{"compound": "Ba3Mg4Zn4", "space_group": "I-42m", "system": "substitutional Sr impurity at the Ba site, substitution level 1/9", "method": "mBEEF", "electronic DOS in a window of about ±0.4 eV centered on the Fermi energy [states/eV per atom]": 0.780}
{"compound": "CoPdNi2(11-20)", "space_group": "P-6m2", "system": "slab thickness = 5.1 Å", "method": "GGA-PBEsol", "electronic DOS in a window of about ±0.2 eV centered on the Fermi energy [states/eV per atom]": 1.355, "degree of spin polarisation around E_F [%]": -78.64, "highest spin moment of any atom [μB]": 1.966}